Simulation summary

an O vacancy with added Se near the interface of amorphous SiO2 on amorphous InGaZnO4 (model 2) (1.2 Å into the amorphous InGaZnO4 from interface 1) was studied in TASK (remark: one site in one model; the glass itself may hold the carrier; its depth differs with its charge; the same calculation in HSE06 missed its lab check), where its E_t − E_v (+2/0), a-InGaZnO₄ equals 0.62 eV.
Within TASK, a V_O complex with 2 N replacing 2 neighboring O, near the a-Al₂O₃/a-InGaZnO₄ interface (6.4 Å deep in a-InGaZnO₄, measured from interface 1) (remark: one site in one model; includes a wider rearrangement of the stack; an unsure charge correction; the same calculation in HSE06 missed its lab check) is found to have an E_t − E_v (+4/+3), a-InGaZnO₄ of 1.21 eV.